Computed values

We ran PBEsol on CrAu4 (space group C2/m) and found that its min. Cr–1NN distance is 2.828 Å and its longest Cr–X distance (X = first-shell neighbor) is 2.877 Å.